Relaxed structures from a DFT study of these cases:
- a 2-atom Sn cluster on bare Ge(100), with buckled dimers (p(2×2))
- a single Sn adatom on bare Ge(100), with buckled dimers (p(2×2))
- a 3-atom Sn cluster on bare Ge(100), with buckled dimers (p(2×2))
- a 4-atom Sn cluster on bare Ge(100), with buckled dimers (p(2×2))
- a 5-atom Sn cluster on bare Ge(100), with buckled dimers (p(2×2))
- a 6-atom Sn cluster on bare Ge(100), with buckled dimers (p(2×2))

They can include metastable forms and reference structures, such as a clean host or a free molecule. Learned potentials proposed many of the starting structures, and made any amorphous part.

A slab (Ge56H16Sn), relaxed in r2SCAN+rVV10 with the first 32 atoms held:
73
Lattice="11.3135 0 0 0 11.3135 0 0 0 28.2" pbc="T T F"
H 3.683 0.842 2.007
H 9.322 0.855 2
H 4.815 1.974 2.007
H 10.459 1.992 2
H 0.855 3.665 2
H 6.499 3.683 2.007
H 1.992 4.802 2
H 7.63 4.815 2.007
H 3.665 6.512 2
H 9.34 6.499 2.007
H 4.802 7.648 2
H 10.472 7.63 2.007
H 0.842 9.34 2.007
H 6.512 9.322 2
H 1.974 10.472 2.007
H 7.648 10.459 2
Ge 2.828 0 2.938
Ge 8.485 0 2.938
Ge 0 2.828 2.938
Ge 5.657 2.828 2.938
Ge 2.828 5.657 2.938
Ge 8.485 5.657 2.938
Ge 0 8.485 2.938
Ge 5.657 8.485 2.938
Ge 1.414 1.414 4.352
Ge 7.071 1.414 4.352
Ge 4.243 4.242 4.352
Ge 9.899 4.242 4.352
Ge 1.414 7.071 4.352
Ge 7.071 7.071 4.352
Ge 4.243 9.899 4.352
Ge 9.899 9.899 4.352
Ge 11.296 0.032 5.762
Ge 8.524 2.793 5.767
Ge 2.787 2.851 5.755
Ge 0.01 5.644 5.757
Ge 5.672 5.653 5.758
Ge 2.87 8.446 5.754
Ge 8.437 8.528 5.758
Ge 5.663 11.298 5.76
Ge 4.213 1.414 7.094
Ge 7.106 4.223 7.121
Ge 9.844 7.059 7.076
Ge 1.422 9.886 7.067
Ge 1.391 4.236 7.24
Ge 4.291 7.058 7.224
Ge 9.923 1.424 7.281
Ge 7.049 9.926 7.262
Ge 11.234 8.535 8.404
Ge 5.631 2.823 8.473
Ge 8.523 5.625 8.532
Ge 2.822 11.269 8.493
Ge 2.866 5.634 8.621
Ge 8.477 0.019 8.711
Ge 5.692 8.45 8.719
Ge 11.304 2.869 8.767
Ge 1.356 7.154 9.803
Ge 9.82 9.734 10.05
Ge 1.587 1.47 10.062
Ge 7.119 1.596 10.06
Ge 4.215 4.122 10.059
Ge 7.262 7.112 10.088
Ge 4.171 9.874 10.074
Ge 9.825 4.322 10.16
Ge 6.37 4.977 10.829
Ge 0.615 10.682 10.806
Ge 4.989 0.736 10.88
Ge 10.78 6.324 11.326
Ge 2.28 8.921 11.398
Ge 3.267 2.429 11.681
Ge 8.055 3.302 11.666
Ge 8.94 8.077 11.72
Sn 1.892 6.395 12.473

A slab (Ge56H16Sn), relaxed in PBEsol with the first 32 atoms held:
73
Lattice="11.3135 0 0 0 11.3135 0 0 0 28.2" pbc="T T F"
H 3.683 0.842 2.007
H 9.322 0.855 2
H 4.815 1.974 2.007
H 10.459 1.992 2
H 0.855 3.665 2
H 6.499 3.683 2.007
H 1.992 4.802 2
H 7.63 4.815 2.007
H 3.665 6.512 2
H 9.34 6.499 2.007
H 4.802 7.648 2
H 10.472 7.63 2.007
H 0.842 9.34 2.007
H 6.512 9.322 2
H 1.974 10.472 2.007
H 7.648 10.459 2
Ge 2.828 0 2.938
Ge 8.485 0 2.938
Ge 0 2.828 2.938
Ge 5.657 2.828 2.938
Ge 2.828 5.657 2.938
Ge 8.485 5.657 2.938
Ge 0 8.485 2.938
Ge 5.657 8.485 2.938
Ge 1.414 1.414 4.352
Ge 7.071 1.414 4.352
Ge 4.243 4.242 4.352
Ge 9.899 4.242 4.352
Ge 1.414 7.071 4.352
Ge 7.071 7.071 4.352
Ge 4.243 9.899 4.352
Ge 9.899 9.899 4.352
Ge 11.295 0.032 5.764
Ge 8.53 2.79 5.775
Ge 2.785 2.853 5.762
Ge 0.003 5.644 5.761
Ge 5.68 5.643 5.769
Ge 2.873 8.446 5.761
Ge 8.432 8.533 5.763
Ge 5.654 11.303 5.768
Ge 4.176 1.39 7.116
Ge 7.083 4.181 7.147
Ge 9.803 7.025 7.084
Ge 1.393 9.861 7.074
Ge 1.391 4.242 7.245
Ge 4.308 7.065 7.229
Ge 9.935 1.427 7.291
Ge 7.052 9.94 7.268
Ge 11.194 8.509 8.4
Ge 5.593 2.789 8.52
Ge 2.779 11.237 8.53
Ge 2.879 5.641 8.617
Ge 8.489 5.599 8.578
Ge 8.489 0.027 8.72
Ge 5.707 8.466 8.73
Ge 0.002 2.877 8.784
Ge 1.394 7.192 9.786
Ge 9.871 9.766 10.05
Ge 1.643 1.547 10.107
Ge 7.175 1.626 10.095
Ge 4.248 4.177 10.081
Ge 7.313 7.198 10.134
Ge 4.199 9.908 10.082
Ge 9.849 4.333 10.191
Ge 6.432 5.036 10.81
Ge 0.692 10.723 10.776
Ge 5.024 0.793 10.875
Ge 10.81 6.362 11.308
Ge 2.318 8.933 11.408
Ge 3.324 2.493 11.729
Ge 8.077 3.343 11.703
Ge 9.008 8.133 11.764
Sn 1.929 6.388 12.437

A slab (Ge56H16Sn), relaxed in rev-vdW-DF2 with the first 32 atoms held:
73
Lattice="11.3135 0 0 0 11.3135 0 0 0 28.2" pbc="T T F"
H 3.683 0.842 2.007
H 9.322 0.855 2
H 4.815 1.974 2.007
H 10.459 1.992 2
H 0.855 3.665 2
H 6.499 3.683 2.007
H 1.992 4.802 2
H 7.63 4.815 2.007
H 3.665 6.512 2
H 9.34 6.499 2.007
H 4.802 7.648 2
H 10.472 7.63 2.007
H 0.842 9.34 2.007
H 6.512 9.322 2
H 1.974 10.472 2.007
H 7.648 10.459 2
Ge 2.828 0 2.938
Ge 8.485 0 2.938
Ge 0 2.828 2.938
Ge 5.657 2.828 2.938
Ge 2.828 5.657 2.938
Ge 8.485 5.657 2.938
Ge 0 8.485 2.938
Ge 5.657 8.485 2.938
Ge 1.414 1.414 4.352
Ge 7.071 1.414 4.352
Ge 4.243 4.242 4.352
Ge 9.899 4.242 4.352
Ge 1.414 7.071 4.352
Ge 7.071 7.071 4.352
Ge 4.243 9.899 4.352
Ge 9.899 9.899 4.352
Ge 11.299 0.029 5.796
Ge 8.524 2.793 5.806
Ge 2.788 2.851 5.794
Ge 0.008 5.646 5.791
Ge 5.677 5.649 5.792
Ge 2.868 8.448 5.793
Ge 8.437 8.527 5.795
Ge 5.659 11.302 5.792
Ge 1.421 9.888 7.15
Ge 4.211 1.41 7.172
Ge 7.101 4.22 7.202
Ge 9.838 7.05 7.152
Ge 9.929 1.422 7.343
Ge 1.388 4.237 7.302
Ge 4.296 7.056 7.283
Ge 7.047 9.931 7.32
Ge 11.218 8.542 8.516
Ge 5.623 2.822 8.593
Ge 2.834 11.258 8.619
Ge 2.866 5.638 8.711
Ge 8.523 5.616 8.655
Ge 8.48 0.017 8.799
Ge 5.703 8.445 8.806
Ge 11.31 2.865 8.861
Ge 1.361 7.16 9.939
Ge 1.606 1.489 10.204
Ge 7.142 1.602 10.192
Ge 4.197 4.132 10.203
Ge 7.277 7.138 10.235
Ge 9.798 9.731 10.2
Ge 4.198 9.861 10.219
Ge 9.833 4.301 10.305
Ge 6.381 4.979 10.986
Ge 0.623 10.681 10.966
Ge 5.005 0.741 11.059
Ge 10.801 6.307 11.499
Ge 2.315 8.896 11.595
Ge 3.253 2.459 11.894
Ge 8.084 3.274 11.875
Ge 8.934 8.094 11.936
Sn 1.965 6.301 12.608

A slab (Ge56H16Sn2), relaxed in r2SCAN+rVV10 with the first 32 atoms held:
74
Lattice="11.3135 0 0 0 11.3135 0 0 0 28.2" pbc="T T F"
H 3.683 0.842 2.007
H 9.322 0.855 2
H 4.815 1.974 2.007
H 10.459 1.992 2
H 0.855 3.665 2
H 6.499 3.683 2.007
H 1.992 4.802 2
H 7.63 4.815 2.007
H 3.665 6.512 2
H 9.34 6.499 2.007
H 4.802 7.648 2
H 10.472 7.63 2.007
H 0.842 9.34 2.007
H 6.512 9.322 2
H 1.974 10.472 2.007
H 7.648 10.459 2
Ge 2.828 0 2.938
Ge 8.485 0 2.938
Ge 0 2.828 2.938
Ge 5.657 2.828 2.938
Ge 2.828 5.657 2.938
Ge 8.485 5.657 2.938
Ge 0 8.485 2.938
Ge 5.657 8.485 2.938
Ge 1.414 1.414 4.352
Ge 7.071 1.414 4.352
Ge 4.243 4.242 4.352
Ge 9.899 4.242 4.352
Ge 1.414 7.071 4.352
Ge 7.071 7.071 4.352
Ge 4.243 9.899 4.352
Ge 9.899 9.899 4.352
Ge 0.004 0.013 5.756
Ge 8.499 2.831 5.751
Ge 2.791 2.857 5.763
Ge 0.028 5.622 5.766
Ge 5.629 5.691 5.766
Ge 2.866 8.456 5.763
Ge 8.471 8.482 5.751
Ge 5.653 11.3 5.756
Ge 4.212 1.416 7.108
Ge 7.087 4.281 7.105
Ge 9.884 7.033 7.105
Ge 1.445 9.897 7.108
Ge 9.942 1.459 7.191
Ge 7.028 9.855 7.191
Ge 1.419 4.244 7.283
Ge 4.237 7.069 7.283
Ge 5.556 2.945 8.43
Ge 0.101 8.369 8.431
Ge 2.828 0 8.53
Ge 8.485 0 8.488
Ge 8.485 5.657 8.545
Ge 11.282 2.858 8.746
Ge 5.689 8.455 8.746
Ge 2.828 5.656 8.756
Ge 7.004 1.469 9.754
Ge 9.965 9.844 9.754
Ge 1.478 1.393 10.065
Ge 4.404 4.301 10.114
Ge 9.902 4.394 10.126
Ge 7.068 6.919 10.126
Ge 1.252 7.011 10.114
Ge 4.179 9.921 10.065
Ge 7.841 3.423 11.117
Ge 9.129 7.89 11.117
Ge 5.181 0.558 11.216
Ge 0.475 10.755 11.215
Ge 3.401 2.367 11.279
Ge 2.257 8.946 11.278
Ge 6.079 5.227 11.737
Ge 10.891 6.086 11.737
Sn 7.475 1.122 12.555
Sn 9.497 10.19 12.555

A slab (Ge56H16Sn2), relaxed in PBEsol with the first 32 atoms held:
74
Lattice="11.3135 0 0 0 11.3135 0 0 0 28.2" pbc="T T F"
H 3.683 0.842 2.007
H 9.322 0.855 2
H 4.815 1.974 2.007
H 10.459 1.992 2
H 0.855 3.665 2
H 6.499 3.683 2.007
H 1.992 4.802 2
H 7.63 4.815 2.007
H 3.665 6.512 2
H 9.34 6.499 2.007
H 4.802 7.648 2
H 10.472 7.63 2.007
H 0.842 9.34 2.007
H 6.512 9.322 2
H 1.974 10.472 2.007
H 7.648 10.459 2
Ge 2.828 0 2.938
Ge 8.485 0 2.938
Ge 0 2.828 2.938
Ge 5.657 2.828 2.938
Ge 2.828 5.657 2.938
Ge 8.485 5.657 2.938
Ge 0 8.485 2.938
Ge 5.657 8.485 2.938
Ge 1.414 1.414 4.352
Ge 7.071 1.414 4.352
Ge 4.243 4.242 4.352
Ge 9.899 4.242 4.352
Ge 1.414 7.071 4.352
Ge 7.071 7.071 4.352
Ge 4.243 9.899 4.352
Ge 9.899 9.899 4.352
Ge 11.307 0.025 5.759
Ge 2.796 2.845 5.775
Ge 8.496 2.837 5.761
Ge 0.038 5.618 5.768
Ge 5.633 5.692 5.776
Ge 2.865 8.46 5.773
Ge 8.476 8.482 5.753
Ge 5.654 11.298 5.755
Ge 4.222 1.397 7.131
Ge 7.069 4.268 7.134
Ge 9.873 7.011 7.109
Ge 1.44 9.917 7.113
Ge 9.954 1.484 7.207
Ge 7.032 9.857 7.188
Ge 1.431 4.25 7.289
Ge 4.241 7.078 7.296
Ge 0.075 8.39 8.429
Ge 8.468 0.027 8.481
Ge 5.517 2.963 8.479
Ge 2.787 0.017 8.587
Ge 8.48 5.65 8.572
Ge 0 2.867 8.771
Ge 2.882 5.623 8.768
Ge 5.707 8.462 8.751
Ge 7.022 1.511 9.769
Ge 9.969 9.911 9.761
Ge 1.629 1.567 10.127
Ge 9.936 4.419 10.145
Ge 1.251 6.965 10.089
Ge 4.307 10.014 10.126
Ge 4.322 4.199 10.216
Ge 7.061 6.917 10.152
Ge 2.135 9.123 10.825
Ge 7.864 3.451 11.127
Ge 9.142 7.912 11.091
Ge 0.437 10.943 11.202
Ge 5.115 0.764 11.253
Ge 6.067 5.21 11.748
Ge 3.275 2.518 11.784
Ge 10.894 6.13 11.768
Sn 7.478 1.137 12.561
Sn 9.506 10.192 12.571

A slab (Ge56H16Sn2, net moment 1 μB), relaxed in rev-vdW-DF2 with the first 32 atoms held:
74
Lattice="11.3135 0 0 0 11.3135 0 0 0 28.2" pbc="T T F"
H 3.683 0.842 2.007
H 9.322 0.855 2
H 4.815 1.974 2.007
H 10.459 1.992 2
H 0.855 3.665 2
H 6.499 3.683 2.007
H 1.992 4.802 2
H 7.63 4.815 2.007
H 3.665 6.512 2
H 9.34 6.499 2.007
H 4.802 7.648 2
H 10.472 7.63 2.007
H 0.842 9.34 2.007
H 6.512 9.322 2
H 1.974 10.472 2.007
H 7.648 10.459 2
Ge 2.828 0 2.938
Ge 8.485 0 2.938
Ge 0 2.828 2.938
Ge 5.657 2.828 2.938
Ge 2.828 5.657 2.938
Ge 8.485 5.657 2.938
Ge 0 8.485 2.938
Ge 5.657 8.485 2.938
Ge 1.414 1.414 4.352
Ge 7.071 1.414 4.352
Ge 4.243 4.242 4.352
Ge 9.899 4.242 4.352
Ge 1.414 7.071 4.352
Ge 7.071 7.071 4.352
Ge 4.243 9.899 4.352
Ge 9.899 9.899 4.352
Ge 0.008 0.009 5.788
Ge 8.495 2.832 5.788
Ge 2.798 2.851 5.81
Ge 0.028 5.621 5.812
Ge 5.631 5.686 5.808
Ge 2.865 8.457 5.804
Ge 8.474 8.48 5.794
Ge 5.655 11.303 5.803
Ge 4.209 1.403 7.205
Ge 9.949 1.463 7.243
Ge 7.089 4.274 7.187
Ge 9.889 7.038 7.188
Ge 1.444 9.907 7.182
Ge 4.243 7.069 7.347
Ge 7.027 9.85 7.265
Ge 1.428 4.244 7.355
Ge 0.117 8.367 8.547
Ge 5.559 2.937 8.567
Ge 8.506 11.312 8.609
Ge 8.488 5.656 8.658
Ge 2.841 11.289 8.666
Ge 11.288 2.837 8.856
Ge 2.811 5.683 8.891
Ge 5.665 8.478 8.872
Ge 7.019 1.451 9.917
Ge 9.983 9.844 9.916
Ge 1.464 1.364 10.225
Ge 7.054 6.924 10.25
Ge 4.038 9.783 10.247
Ge 4.416 4.337 10.258
Ge 9.953 4.422 10.251
Ge 1.343 7.141 10.293
Ge 7.846 3.436 11.321
Ge 9.135 7.885 11.323
Ge 5.158 0.487 11.372
Ge 0.582 10.636 11.419
Ge 3.412 2.357 11.478
Ge 10.947 6.103 11.941
Ge 6.08 5.267 11.96
Ge 2.392 8.816 11.969
Sn 7.446 1.106 12.768
Sn 9.529 10.211 12.759

A slab (Ge56H16Sn3), relaxed in r2SCAN+rVV10 with the first 32 atoms held:
75
Lattice="11.3135 0 0 0 11.3135 0 0 0 28.2" pbc="T T F"
H 3.683 0.842 2.007
H 9.322 0.855 2
H 4.815 1.974 2.007
H 10.459 1.992 2
H 0.855 3.665 2
H 6.499 3.683 2.007
H 1.992 4.802 2
H 7.63 4.815 2.007
H 3.665 6.512 2
H 9.34 6.499 2.007
H 4.802 7.648 2
H 10.472 7.63 2.007
H 0.842 9.34 2.007
H 6.512 9.322 2
H 1.974 10.472 2.007
H 7.648 10.459 2
Ge 2.828 0 2.938
Ge 8.485 0 2.938
Ge 0 2.828 2.938
Ge 5.657 2.828 2.938
Ge 2.828 5.657 2.938
Ge 8.485 5.657 2.938
Ge 0 8.485 2.938
Ge 5.657 8.485 2.938
Ge 1.414 1.414 4.352
Ge 7.071 1.414 4.352
Ge 4.243 4.242 4.352
Ge 9.899 4.242 4.352
Ge 1.414 7.071 4.352
Ge 7.071 7.071 4.352
Ge 4.243 9.899 4.352
Ge 9.899 9.899 4.352
Ge 11.303 0.027 5.772
Ge 2.788 2.836 5.752
Ge 8.53 2.798 5.753
Ge 11.305 5.646 5.758
Ge 5.652 5.694 5.751
Ge 2.842 8.49 5.758
Ge 8.454 8.498 5.773
Ge 5.684 11.271 5.753
Ge 4.199 1.358 7.065
Ge 7.129 4.283 7.065
Ge 9.881 7.061 7.137
Ge 1.426 9.914 7.137
Ge 1.348 4.206 7.217
Ge 4.282 7.134 7.217
Ge 9.9 1.406 7.271
Ge 7.076 9.901 7.271
Ge 5.735 2.749 8.275
Ge 2.798 5.687 8.51
Ge 11.192 8.606 8.475
Ge 8.488 5.647 8.566
Ge 2.837 11.309 8.566
Ge 8.534 11.264 8.725
Ge 11.293 2.813 8.775
Ge 5.672 8.506 8.774
Ge 4.318 4.169 9.656
Ge 1.34 7.147 9.812
Ge 7.001 1.484 9.889
Ge 1.33 1.206 10.102
Ge 7.279 7.156 10.101
Ge 9.815 4.287 10.172
Ge 9.962 9.837 10.189
Ge 4.197 9.983 10.172
Ge 3.358 2.32 11.012
Ge 6.165 5.129 11.013
Ge 10.748 6.326 11.246
Ge 2.159 9.051 11.247
Ge 5.222 0.652 11.359
Ge 7.831 3.264 11.361
Ge 8.925 8.137 11.739
Ge 0.348 10.873 11.74
Sn 3.954 4.53 12.529
Sn 1.77 6.714 12.62
Sn 6.135 2.347 13.38

A slab (Ge56H16Sn3), relaxed in r2SCAN+rVV10 with the first 32 atoms held:
75
Lattice="11.3135 0 0 0 11.3135 0 0 0 28.2" pbc="T T F"
H 3.683 0.842 2.007
H 9.322 0.855 2
H 4.815 1.974 2.007
H 10.459 1.992 2
H 0.855 3.665 2
H 6.499 3.683 2.007
H 1.992 4.802 2
H 7.63 4.815 2.007
H 3.665 6.512 2
H 9.34 6.499 2.007
H 4.802 7.648 2
H 10.472 7.63 2.007
H 0.842 9.34 2.007
H 6.512 9.322 2
H 1.974 10.472 2.007
H 7.648 10.459 2
Ge 2.828 0 2.938
Ge 8.485 0 2.938
Ge 0 2.828 2.938
Ge 5.657 2.828 2.938
Ge 2.828 5.657 2.938
Ge 8.485 5.657 2.938
Ge 0 8.485 2.938
Ge 5.657 8.485 2.938
Ge 1.414 1.414 4.352
Ge 7.071 1.414 4.352
Ge 4.243 4.242 4.352
Ge 9.899 4.242 4.352
Ge 1.414 7.071 4.352
Ge 7.071 7.071 4.352
Ge 4.243 9.899 4.352
Ge 9.899 9.899 4.352
Ge 11.305 0.018 5.75
Ge 2.888 8.444 5.745
Ge 5.643 0.002 5.772
Ge 8.519 2.808 5.76
Ge 2.79 2.863 5.776
Ge 0.015 5.617 5.756
Ge 5.643 5.667 5.756
Ge 8.454 8.514 5.763
Ge 1.476 9.91 7.04
Ge 4.197 1.426 7.142
Ge 7.077 4.24 7.095
Ge 9.885 7.05 7.07
Ge 9.925 1.421 7.241
Ge 7.039 9.911 7.24
Ge 1.39 4.242 7.288
Ge 4.263 7.048 7.26
Ge 0.09 8.432 8.33
Ge 2.768 0.013 8.543
Ge 5.674 2.827 8.494
Ge 8.47 5.664 8.496
Ge 8.46 0.028 8.652
Ge 2.828 5.662 8.728
Ge 5.623 8.518 8.722
Ge 11.304 2.807 8.767
Ge 10.065 9.845 9.732
Ge 9.7 4.209 10.043
Ge 1.48 7.304 10.019
Ge 7.109 1.546 10.092
Ge 4.197 4.083 10.074
Ge 7.119 7.071 10.092
Ge 4.045 9.852 10.096
Ge 1.502 1.392 10.167
Ge 4.942 0.681 10.828
Ge 6.336 4.901 10.914
Ge 10.85 6.147 11.019
Ge 9.133 8.072 11.162
Ge 0.524 10.648 11.227
Ge 3.27 2.372 11.679
Ge 8.083 3.243 11.709
Ge 2.38 8.88 11.752
Sn 10.142 9.767 13.195
Sn 10.244 6.75 13.508
Sn 10.178 8.496 15.715

A slab (Ge56H16Sn3), relaxed in r2SCAN+rVV10 with the first 32 atoms held:
75
Lattice="11.3135 0 0 0 11.3135 0 0 0 28.2" pbc="T T F"
H 3.683 0.842 2.007
H 9.322 0.855 2
H 4.815 1.974 2.007
H 10.459 1.992 2
H 0.855 3.665 2
H 6.499 3.683 2.007
H 1.992 4.802 2
H 7.63 4.815 2.007
H 3.665 6.512 2
H 9.34 6.499 2.007
H 4.802 7.648 2
H 10.472 7.63 2.007
H 0.842 9.34 2.007
H 6.512 9.322 2
H 1.974 10.472 2.007
H 7.648 10.459 2
Ge 2.828 0 2.938
Ge 8.485 0 2.938
Ge 0 2.828 2.938
Ge 5.657 2.828 2.938
Ge 2.828 5.657 2.938
Ge 8.485 5.657 2.938
Ge 0 8.485 2.938
Ge 5.657 8.485 2.938
Ge 1.414 1.414 4.352
Ge 7.071 1.414 4.352
Ge 4.243 4.242 4.352
Ge 9.899 4.242 4.352
Ge 1.414 7.071 4.352
Ge 7.071 7.071 4.352
Ge 4.243 9.899 4.352
Ge 9.899 9.899 4.352
Ge 2.851 8.474 5.748
Ge 11.281 0.022 5.76
Ge 2.81 2.837 5.76
Ge 8.507 2.793 5.764
Ge 0.011 5.635 5.755
Ge 5.645 5.677 5.753
Ge 8.463 8.518 5.766
Ge 5.684 11.298 5.771
Ge 4.24 1.404 7.119
Ge 7.072 4.235 7.094
Ge 9.903 7.08 7.098
Ge 1.418 9.908 7.083
Ge 1.365 4.194 7.225
Ge 4.289 7.122 7.22
Ge 9.858 1.373 7.273
Ge 7.113 9.945 7.275
Ge 2.81 0 8.482
Ge 5.676 2.814 8.486
Ge 2.821 5.668 8.533
Ge 8.485 5.655 8.452
Ge 11.287 8.531 8.467
Ge 11.278 2.748 8.715
Ge 5.708 8.551 8.709
Ge 8.504 11.294 8.859
Ge 4.257 4.247 9.867
Ge 1.422 7.133 9.857
Ge 1.348 1.175 10.049
Ge 9.747 4.227 9.995
Ge 7.217 7.065 10.003
Ge 4.206 10.019 10.029
Ge 6.951 1.533 10.171
Ge 10.133 9.854 10.202
Ge 3.045 2.557 11.16
Ge 11.021 5.956 11.161
Ge 5.917 5.41 11.252
Ge 2.465 8.835 11.286
Ge 4.953 0.68 11.392
Ge 7.825 3.495 11.444
Ge 9.166 7.86 11.378
Ge 0.557 10.796 11.803
Sn 1.598 4.481 12.625
Sn 3.911 6.837 12.593
Sn 3.37 5.087 14.715

A slab (Ge56H16Sn3), relaxed in PBEsol with the first 32 atoms held:
75
Lattice="11.3135 0 0 0 11.3135 0 0 0 28.2" pbc="T T F"
H 3.683 0.842 2.007
H 9.322 0.855 2
H 4.815 1.974 2.007
H 10.459 1.992 2
H 0.855 3.665 2
H 6.499 3.683 2.007
H 1.992 4.802 2
H 7.63 4.815 2.007
H 3.665 6.512 2
H 9.34 6.499 2.007
H 4.802 7.648 2
H 10.472 7.63 2.007
H 0.842 9.34 2.007
H 6.512 9.322 2
H 1.974 10.472 2.007
H 7.648 10.459 2
Ge 2.828 0 2.938
Ge 8.485 0 2.938
Ge 0 2.828 2.938
Ge 5.657 2.828 2.938
Ge 2.828 5.657 2.938
Ge 8.485 5.657 2.938
Ge 0 8.485 2.938
Ge 5.657 8.485 2.938
Ge 1.414 1.414 4.352
Ge 7.071 1.414 4.352
Ge 4.243 4.242 4.352
Ge 9.899 4.242 4.352
Ge 1.414 7.071 4.352
Ge 7.071 7.071 4.352
Ge 4.243 9.899 4.352
Ge 9.899 9.899 4.352
Ge 11.304 0.026 5.778
Ge 2.788 2.836 5.758
Ge 8.53 2.797 5.759
Ge 11.303 5.647 5.763
Ge 5.653 5.692 5.755
Ge 2.841 8.492 5.763
Ge 8.454 8.498 5.777
Ge 5.683 11.271 5.759
Ge 4.195 1.354 7.08
Ge 7.129 4.283 7.078
Ge 1.339 4.201 7.224
Ge 4.288 7.139 7.22
Ge 9.874 7.057 7.15
Ge 1.426 9.914 7.153
Ge 9.901 1.406 7.278
Ge 7.077 9.903 7.279
Ge 5.744 2.736 8.295
Ge 2.798 5.688 8.504
Ge 11.18 8.608 8.491
Ge 8.481 5.644 8.59
Ge 2.835 11.31 8.593
Ge 8.543 11.257 8.738
Ge 11.288 2.809 8.791
Ge 5.675 8.508 8.787
Ge 4.328 4.183 9.653
Ge 1.37 7.168 9.815
Ge 7.015 1.477 9.918
Ge 1.311 1.195 10.129
Ge 7.293 7.178 10.123
Ge 9.815 4.289 10.191
Ge 9.964 9.837 10.22
Ge 4.199 9.982 10.191
Ge 3.359 2.317 10.998
Ge 6.171 5.139 11.011
Ge 10.749 6.347 11.231
Ge 2.161 9.054 11.273
Ge 5.221 0.654 11.379
Ge 7.827 3.27 11.388
Ge 8.941 8.134 11.774
Ge 0.349 10.859 11.782
Sn 3.946 4.533 12.519
Sn 1.76 6.708 12.63
Sn 6.076 2.397 13.373

A slab (Ge56H16Sn3), relaxed in rev-vdW-DF2 with the first 32 atoms held:
75
Lattice="11.3135 0 0 0 11.3135 0 0 0 28.2" pbc="T T F"
H 3.683 0.842 2.007
H 9.322 0.855 2
H 4.815 1.974 2.007
H 10.459 1.992 2
H 0.855 3.665 2
H 6.499 3.683 2.007
H 1.992 4.802 2
H 7.63 4.815 2.007
H 3.665 6.512 2
H 9.34 6.499 2.007
H 4.802 7.648 2
H 10.472 7.63 2.007
H 0.842 9.34 2.007
H 6.512 9.322 2
H 1.974 10.472 2.007
H 7.648 10.459 2
Ge 2.828 0 2.938
Ge 8.485 0 2.938
Ge 0 2.828 2.938
Ge 5.657 2.828 2.938
Ge 2.828 5.657 2.938
Ge 8.485 5.657 2.938
Ge 0 8.485 2.938
Ge 5.657 8.485 2.938
Ge 1.414 1.414 4.352
Ge 7.071 1.414 4.352
Ge 4.243 4.242 4.352
Ge 9.899 4.242 4.352
Ge 1.414 7.071 4.352
Ge 7.071 7.071 4.352
Ge 4.243 9.899 4.352
Ge 9.899 9.899 4.352
Ge 11.306 0.024 5.808
Ge 2.792 2.835 5.787
Ge 8.528 2.8 5.79
Ge 11.305 5.648 5.794
Ge 5.652 5.691 5.786
Ge 2.839 8.491 5.795
Ge 8.458 8.495 5.808
Ge 5.682 11.274 5.789
Ge 4.197 1.357 7.143
Ge 7.127 4.286 7.141
Ge 9.883 7.06 7.216
Ge 1.427 9.915 7.217
Ge 9.9 1.406 7.329
Ge 1.349 4.206 7.279
Ge 4.282 7.133 7.279
Ge 7.075 9.9 7.328
Ge 5.749 2.736 8.392
Ge 2.798 5.688 8.612
Ge 11.181 8.617 8.595
Ge 8.49 5.643 8.681
Ge 2.842 11.307 8.686
Ge 8.54 11.257 8.813
Ge 11.3 2.809 8.86
Ge 5.673 8.501 8.861
Ge 4.311 4.158 9.797
Ge 7.018 1.466 10.037
Ge 1.353 7.156 9.959
Ge 1.307 1.198 10.238
Ge 7.286 7.18 10.236
Ge 9.835 4.278 10.302
Ge 9.949 9.853 10.343
Ge 4.208 9.967 10.308
Ge 3.351 2.306 11.182
Ge 6.182 5.124 11.155
Ge 10.739 6.338 11.401
Ge 2.161 9.06 11.432
Ge 7.867 3.235 11.543
Ge 5.249 0.624 11.55
Ge 8.897 8.163 11.935
Ge 0.322 10.902 11.941
Sn 3.962 4.527 12.719
Sn 1.765 6.714 12.828
Sn 6.153 2.338 13.591

A slab (Ge56H16Sn3), relaxed in PBEsol with the first 32 atoms held:
75
Lattice="11.3135 0 0 0 11.3135 0 0 0 28.2" pbc="T T F"
H 3.683 0.842 2.007
H 9.322 0.855 2
H 4.815 1.974 2.007
H 10.459 1.992 2
H 0.855 3.665 2
H 6.499 3.683 2.007
H 1.992 4.802 2
H 7.63 4.815 2.007
H 3.665 6.512 2
H 9.34 6.499 2.007
H 4.802 7.648 2
H 10.472 7.63 2.007
H 0.842 9.34 2.007
H 6.512 9.322 2
H 1.974 10.472 2.007
H 7.648 10.459 2
Ge 2.828 0 2.938
Ge 8.485 0 2.938
Ge 0 2.828 2.938
Ge 5.657 2.828 2.938
Ge 2.828 5.657 2.938
Ge 8.485 5.657 2.938
Ge 0 8.485 2.938
Ge 5.657 8.485 2.938
Ge 1.414 1.414 4.352
Ge 7.071 1.414 4.352
Ge 4.243 4.242 4.352
Ge 9.899 4.242 4.352
Ge 1.414 7.071 4.352
Ge 7.071 7.071 4.352
Ge 4.243 9.899 4.352
Ge 9.899 9.899 4.352
Ge 5.646 -0.001 5.772
Ge 11.302 0.017 5.752
Ge 8.518 2.809 5.765
Ge 2.789 2.864 5.781
Ge 0.016 5.617 5.761
Ge 5.642 5.669 5.758
Ge 2.886 8.444 5.753
Ge 8.456 8.513 5.771
Ge 4.199 1.42 7.145
Ge 7.077 4.245 7.104
Ge 9.883 7.044 7.087
Ge 1.471 9.913 7.053
Ge 9.929 1.421 7.247
Ge 7.039 9.912 7.247
Ge 1.393 4.245 7.298
Ge 4.267 7.051 7.271
Ge 0.086 8.43 8.355
Ge 2.774 0.008 8.55
Ge 5.671 2.825 8.498
Ge 8.462 5.668 8.525
Ge 8.45 0.042 8.662
Ge 2.832 5.665 8.74
Ge 5.621 8.527 8.738
Ge 11.309 2.803 8.774
Ge 10.053 9.852 9.757
Ge 1.497 7.316 10.04
Ge 7.112 1.566 10.11
Ge 4.198 4.075 10.079
Ge 9.693 4.19 10.053
Ge 7.118 7.083 10.126
Ge 4.036 9.855 10.117
Ge 1.532 1.41 10.173
Ge 4.928 0.708 10.818
Ge 6.356 4.886 10.9
Ge 10.858 6.131 11.001
Ge 9.164 8.043 11.18
Ge 0.57 10.644 11.202
Ge 3.277 2.386 11.709
Ge 8.085 3.249 11.741
Ge 2.374 8.888 11.794
Sn 10.293 9.691 13.205
Sn 10.273 6.688 13.51
Sn 10.389 8.43 15.722
